Computed values

Calculations on LaBi (P4/mmm) (at 6 GPa) with LDA (remark: doubtful) yield an avg. Fermi velocity v_F of 3.732 10⁵ m/s.